DFT results

HISS run on 4H-SiC in P63mc, vanadium (V, which isn't a vacancy) on Si's site next to a vacancy of C, on the hexagonal site of C and the quasi-cubic site of Si, net spin 1 μB at charge +2 and 2 μB at charge +1, in a metastable form at charge +1 (remark: such values missed their lab check) finished: vertical photoluminescence energy for electron capture at charge +2 = 2.80 eV, vertical photoionization energy for electron emission from charge state +1 = 3.64 eV, vertical absorption energy for exciting a valence band electron to the defect at charge +2 = 0.88 eV
HSE06 run on α-quartz SiO2 in P3221, S on O's site next to Sn on Si's site, net spin 1 μB at charge +3 and 0 μB at charge +2, in a metastable form at charge +2 (remark: it has rearranged away from the named sites; one charge is never the lowest (negative U); an unsure charge correction; such energies were too low in their lab check) finished: vertical photoluminescence energy for electron capture at charge +3 = 4.72 eV, vertical photoionization energy for electron emission from charge state +2 = 7.74 eV, E_em for hole capture at q = +2 (vertical, if radiative) = 0.09 eV, vertical absorption energy for exciting a valence band electron to the defect at charge +3 = 3.10 eV
HISS run on beta-Ga2O3 in C2/m, Al on Ga's site next to a vacancy of O, on the O site with 3 Ga neighbours at a mean 1.91 Å and the Ga site with 6 O neighbours at a mean 2.00 Å, net spin 1 μB at charge +1 and 0 μB at charge 0, in a metastable form at charge 0 (remark: one charge is never the lowest (negative U); the pair isn't bound at some charges; the host also self-traps holes; such values missed their lab check) finished: E_em for hole capture at q = 0 (vertical, if radiative) = 1.35 eV, vertical absorption energy for exciting a valence band electron to the defect at charge +1 = 5.03 eV
HISS run on diamond (carbon), Pd substitutional (Pd_C), total spin moment of 3 μB in the -1 charge state and 2 μB in the -2 charge state (remark: such values missed their lab check) finished: vertical photoluminescence energy for electron capture at charge -1 = 0.22 eV, vertical photoionization energy for electron emission from charge state -2 = 0.60 eV, E_em for hole capture at q = -2 (vertical, if radiative) = 5.42 eV, vertical absorption energy for exciting a valence band electron to the defect at charge -1 = 5.80 eV
r2SCAN run on HfZrO4 in Pc, Sb on Hf's site, net spin 0 μB at charge -3 and 1 μB at charge -4, in a metastable form at charge -4 (remark: one charge is never the lowest (negative U); the same atoms are lower as another defect; one charge would lose its carrier to a band; the host also self-traps holes; such energies were too low in their lab check) finished: E_em for hole capture at q = -4 (vertical, if radiative) = 3.30 eV
DD-r2SCAN run on elemental silicon, Se–B defect pair (Se_Si–B_Si), total spin moment of 0 μB in the +1 charge state and 1 μB in the 0 charge state (remark: such values missed their lab check) finished: vertical photoluminescence energy for electron capture at charge +1 = 0.32 eV, vertical photoionization energy for electron emission from charge state 0 = 0.38 eV, E_em for hole capture at q = 0 (vertical, if radiative) = 0.77 eV, vertical absorption energy for exciting a valence band electron to the defect at charge +1 = 0.83 eV
DD-r2SCAN run on gallium mononitride, vacancy–Be defect pair (V_Ga–Be_Ga), spin magnetic moments of 3 and 2 μB in charge states -1 and -2, respectively, metastable in charge state -2 (remark: the spin is unsure; such values missed their lab check) finished: vertical photoluminescence energy for electron capture at charge -1 = 1.08 eV, vertical photoionization energy for electron emission from charge state -2 = 2.22 eV, E_em for hole capture at q = -2 (vertical, if radiative) = 1.47 eV, vertical absorption energy for exciting a valence band electron to the defect at charge -1 = 2.61 eV
HISS run on rutile titanium(IV) oxide, Ga substituting for Ti (Ga_Ti), total spin moment of 1 μB in the 0 charge state and 0 μB in the -1 charge state (remark: depends on the cell's size; such values missed their lab check) finished: vertical photoluminescence energy for electron capture at charge 0 = 1.71 eV
DD-r2SCAN run on α-Al2O3 in R-3c, Mo on Al's site, net spin 0 μB at charge +3 and 1 μB at charge +2 (remark: such values missed their lab check) finished: vertical photoluminescence energy for electron capture at charge +3 = 6.69 eV, vertical photoionization energy for electron emission from charge state +2 = 9.30 eV, E_em for hole capture at q = +2 (vertical, if radiative) = 0.85 eV, vertical absorption energy for exciting a valence band electron to the defect at charge +3 = 3.46 eV
HISS run on m-hafnium(IV) oxide, vacancy–Y defect pair (V_O–Y_Hf), on O bonded to 3 Hf at 2.08 Å on average, magnetization 1 μB per cell at charge 0 and 0 μB per cell at charge -1 (remark: such values missed their lab check) finished: vertical photoluminescence energy for electron capture at charge 0 = 0.42 eV, vertical photoionization energy for electron emission from charge state -1 = 2.40 eV
DD-r2SCAN run on hexagonal lanthanum sesquioxide, N substituting for O (N_O), total spin moment of 0 μB in the +5 charge state and 1 μB in the +4 charge state (remark: an unsure charge correction; such values missed their lab check) finished: vertical photoluminescence energy for electron capture at charge +5 = 3.18 eV
r2SCAN run on monoclinic zirconium(IV) oxide in P2₁/c, As substituting for O (As_O), on O bonded to 3 Zr at 2.09 Å on average, magnetization 1 μB per cell at charge 0 and 0 μB per cell at charge -1 (remark: it has rearranged away from the named sites; one charge is never the lowest (negative U); such energies were too low in their lab check) finished: vertical photoluminescence energy for electron capture at charge 0 = 0.67 eV, vertical photoionization energy for electron emission from charge state -1 = 2.34 eV
HSE06 run on InGaZnO4 in P2/m, Hf on In's site next to a vacancy of Ga, with its cations ordered, on the In site with 6 O neighbours at a mean 2.19 Å, net spin 1 μB at charge +1 and 2 μB at charge 0, in a metastable form at charge +1 (remark: may be a broken-symmetry spin state; one charge is never the lowest (negative U); such energies were too low in their lab check) finished: vertical photoluminescence energy for electron capture at charge +1 = 1.54 eV, vertical absorption energy for exciting a valence band electron to the defect at charge +1 = 1.48 eV
HSE06 run on rhombohedral perovskite lanthanum aluminium oxide, Cr substituting for Al (Cr_Al), total spin moment of 1 μB in the +2 charge state and 2 μB in the +1 charge state (remark: such energies were too low in their lab check) finished: vertical photoluminescence energy for electron capture at charge +2 = 4.14 eV, vertical absorption energy for exciting a valence band electron to the defect at charge +2 = 1.32 eV
HSE06 run on wurtzite ZnO in P63mc, Ag on Zn's site next to a vacancy of O, net spin 1 μB at charge +2 and 0 μB at charge +1 (remark: such energies were too low in their lab check) finished: vertical photoluminescence energy for electron capture at charge +2 = 1.32 eV, vertical absorption energy for exciting a valence band electron to the defect at charge +2 = 1.23 eV
DD-r2SCAN run on aluminium nitride, vacancy–Hf defect pair (V_N–Hf_Al), total spin moment of 2 μB in the 0 charge state and 1 μB in the -1 charge state (remark: such values missed their lab check) finished: vertical photoluminescence energy for electron capture at charge 0 = 1.06 eV, vertical photoionization energy for electron emission from charge state -1 = 2.49 eV, E_em for hole capture at q = -1 (vertical, if radiative) = 4.15 eV, vertical absorption energy for exciting a valence band electron to the defect at charge 0 = 5.59 eV
DD-r2SCAN run on tetragonal germanium(IV) oxide, Cu substituting for Ge (Cu_Ge), total spin moment of 2 μB in the -1 charge state and 1 μB in the -2 charge state (remark: such values missed their lab check) finished: vertical photoluminescence energy for electron capture at charge -1 = 0.99 eV, vertical photoionization energy for electron emission from charge state -2 = 2.86 eV, E_em for hole capture at q = -2 (vertical, if radiative) = 2.14 eV, vertical absorption energy for exciting a valence band electron to the defect at charge -1 = 4.01 eV
r2SCAN run on gallium monophosphide, Ir substituting for Ga (Ir_Ga), total spin moment of 1 μB in the +1 charge state and 0 μB in the 0 charge state (remark: the spin is unsure; such energies were too low in their lab check) finished: vertical photoluminescence energy for electron capture at charge +1 = 1.12 eV, vertical photoionization energy for electron emission from charge state 0 = 1.56 eV, E_em for hole capture at q = 0 (vertical, if radiative) = 0.29 eV, vertical absorption energy for exciting a valence band electron to the defect at charge +1 = 0.73 eV
HISS run on c-diindium trioxide, Br substituting for O (Br_O), total spin moment of 1 μB in the +2 charge state and 0 μB in the +1 charge state (remark: such values missed their lab check) finished: vertical photoluminescence energy for electron capture at charge +2 = 1.31 eV
HISS run on zinc-blende ZnS, N substituting for S (N_S), total spin moment of 1 μB in the +2 charge state and 0 μB in the +1 charge state (remark: it has rearranged away from the named sites; such values missed their lab check) finished: vertical photoluminescence energy for electron capture at charge +2 = 2.43 eV, vertical absorption energy for exciting a valence band electron to the defect at charge +2 = 1.50 eV
r2SCAN run on beta-Si3N4 in P63/m, P on Si's site next to a vacancy of N, on the N site with 3 Si neighbours at a mean 1.74 Å, net spin 0 μB at charge 0 and 1 μB at charge -1 (remark: one charge is never the lowest (negative U); such energies were too low in their lab check) finished: vertical photoluminescence energy for electron capture at charge 0 = 0.45 eV, vertical photoionization energy for electron emission from charge state -1 = 2.53 eV, E_em for hole capture at q = -1 (vertical, if radiative) = 2.46 eV, vertical absorption energy for exciting a valence band electron to the defect at charge 0 = 4.54 eV